[PBEsol] RuCoAl in Cmcm, +1% biaxial strain in the (001) plane: unit-cell edge length a = 4.219 Å, b = 8.554 Å, c = 4.214 Å, theoretical density = 8.166 g/cm3, mean nearest-neighbour distance = 2.444 Å, distance from ruthenium to the closest atom in its first coordination shell = 2.466 Å